Calculated properties

We ran r²SCAN on O4Rb2Te [Ama2] and found that its E_above_hull is 15 meV/atom, its cohesive energy of the solid is 3.66 eV per atom, its density ρ is 3.88 g/cm^3 and its heat of formation with spin-orbit effects included is -1.494 eV per atom.